Calculated properties

| Compound | Symmetry | System | Method | Remark | Result |
|---|---|---|---|---|---|
| Ru₄IrCo₅ | P3m1, trigonal | - | PBEsol | - | second-order elastic constant C13 158.5 GPa; second-order elastic constant C33 502.7 GPa; second-order elastic constant C44 122.0 GPa; largest local spin magnetic moment μ_spin 1.698 Bohr magnetons; Hill-averaged Poisson ratio 0.277 |
| Nb₃Au₂ | - | (110) slab, approximately 10 Å thick, with V on the outermost Nb sites | PBEsol | - | average nearest-neighbor distance 2.583 Å; height difference Δz between the highest and lowest atoms 7.187 Å; nearest-neighbor distance between a substituted site and the rest of the film 2.487 Å |
| HfZr₂Ag | - | (110) slab, approximately 9 Å thick, with Nb on the outermost Zr sites | HISS | - | DOS near EF (about ±0.2 eV) 0.901 states/eV per atom |
| Hf₄Zr₃C₂N₅ | I4mm, tetragonal | - | r²SCAN | - | DOS near EF (about ±0.4 eV) 0.262 states/eV per atom |
| BaNiSi | P4/nmm, tetragonal | - | r²SCAN | - | formation energy -0.52 eV atom⁻¹ |
| RuCo5 | P-3m1 | - | PBEsol+DMFT | - | largest screened d-shell local moment in the paramagnetic phase 0.769 Bohr magnetons; maximum short-time (τ = 0) d-shell moment 1.630 Bohr magnetons |
| HfZr2TiN4 | C2/m | (010) surface, 6.3 Å film | PBEsol | - | vacuum work function 3.16 eV |
| Ba₂GaAl | R3m, rhombohedral | neutral Ga_Al, 28-atom supercell, referenced to the pure elements | PBEsol | - | ΔEf -0.39 eV |
| As2O3 | - | neutral O vacancy (site 2 of 3) in a sheet, 20-atom cell, O-rich | LDA | doubtful: it includes the strain energy of another functional's geometry | ΔEf 2.92 eV |
| Na₄CdAs₂ | R3̄m, rhombohedral | neutral Vac_Na (10-fold site), 28-atom supercell, referenced to the pure elements | PBEsol | - | ΔEf 1.75 eV |
| Mn5Fe2 | C2/c | (001) surface, 15.6 Å film | PBEsol | doubtful | DOS near EF (about ±0.2 eV) 1.194 states/eV per atom; spin polarization P close to the Fermi level 1.78 %; largest local spin magnetic moment μ_spin 2.912 Bohr magnetons |
| ZrSnPt₃Se₁₀ | P3m1, trigonal | As_Se (site 7 of 10), on 1 of 30 sublattice sites | r2SCAN+D3(BJ) | - | ΔE_sub 0.51 eV |
| B₂PSb | R3m, rhombohedral | - | PBEsol | - | formation energy 0.12 eV atom⁻¹ |
| Zr₄V₈W₄CN₇ | Fmm2, orthorhombic | - | MACE-MPA-0 (machine-learned potential) | - | GH 100.7 GPa; aggregate Young's modulus Y (VRH) 266.2 GPa; highest Γ-point phonon frequency of the simulation cell 592.6 cm-1; E_mix (ref. ZrV₂WN₂ and ZrV₂WC₂, both Pmma) 7.400 meV/atom; Hill-averaged Poisson ratio 0.322; longitudinal sound velocity vl (polycrystalline) 6.428 km/s |
| YScCS(112̄0) surface | R3m, rhombohedral | slab thickness = 7.1 Å | WC | - | electron affinity χ 2.50 eV |
| Ru₂PtNiAl₄ | P4/mmm, tetragonal | Cu_Ni, on 1 of 4 sublattice sites | r2SCAN-L | doubtful: it includes the strain energy of another functional's geometry | ΔE_sub 0.70 eV |
| CaMnIn₅ | P4/mmm, tetragonal | neutral Vac_In (11-fold site), supercell size: 28 atoms | PBEsol | - | DOS near EF (about ±0.4 eV) 0.549 states/eV per atom; spin polarization P close to the Fermi level 1.02 %; net spin magnetic moment per cell 0.121 Bohr magnetons; largest local spin magnetic moment μ_spin 3.274 Bohr magnetons |
| Ba₂SrNb₂O₈ | R3̄m, rhombohedral | - | r²SCAN | - | formation energy -3.19 eV atom⁻¹ |
| Zr₈In₂C₃N₃ | P3̄m1, trigonal | neutral Vac_C (site 1 of 2), supercell size: 48 atoms | HISS | - | DOS near EF (about ±0.4 eV) 0.256 states/eV per atom |
| GaPbIO₆ | P312, trigonal | - | PBEsol | - | elastic Debye temperature θD 359.6 K |
| yttrium hypocarbide electride(112̄0) surface | R3̄m, rhombohedral | slab thickness = 10.7 Å | r2SCAN+SOC | - | DOS near EF (about ±0.2 eV) 0.818 states/eV per atom |
| CdI2-type hafnium(IV) telluride | - | Ga_Hf, on 1 of 9 sublattice sites | rVV10 | - | DOS near EF (about ±0.4 eV) 0.322 states/eV per atom |
| Hf₃CoGe₂ | Pnma, orthorhombic | - | PET-OMat-S (machine-learned potential) | - | cell volume per atom 17.9 A^3/atom |
| Mo₃Si₄ | I4/mmm, tetragonal | neutral Vac_Mo (10-fold site), Si-rich environment, 35 atoms per supercell | r²SCAN | - | ΔEf 3.31 eV |
| SnGeSi₆ | P3m1, trigonal | neutral Ge_Si (site 4 of 6), 32-atom supercell, referenced to the pure elements | HSE06 | doubtful: it includes the strain energy of another functional's geometry | ΔEf -0.02 eV |
| In5P2As2Sb | Cm | - | r²SCAN | - | a-axis lattice constant 14.35 Å; b 4.322 Å; cell length c 10.59 Å |
| CuAsO₄ | I4₁md, tetragonal | - | r²SCAN | doubtful | formation energy -0.96 eV atom⁻¹ |
| Sc₅SbTe₄(100) surface | I4/m, tetragonal | slab thickness = 9.2 Å | r²SCAN | - | DOS near EF (about ±0.2 eV) 0.683 states/eV per atom |
| kesterite Cu₂ZnGeTe₄ | - | Ta_Cu (site 2 of 2), on 1 of 8 sublattice sites | r2SCAN+D3(BJ) | doubtful: the cell isn't fully relaxed | net spin magnetic moment per cell 0.731 Bohr magnetons; largest local spin magnetic moment μ_spin 0.583 Bohr magnetons |
| ZrNbRuC | P6̄m2, hexagonal | W_Nb, on 1 of 8 sublattice sites | PBEsol | - | ΔE_sub 0.72 eV |
| Zr₂N₂O(110) surface | C2/m, monoclinic | slab thickness = 11.7 Å | HSE06 | - | surface formation energy 1.98 J/m2 |
| SnSi3 | Pm | Pb substituting for Sn (site 3 of 3), 1 in 6 | r²SCAN | - | DOS near EF (about ±0.4 eV) 0.130 states/eV per atom |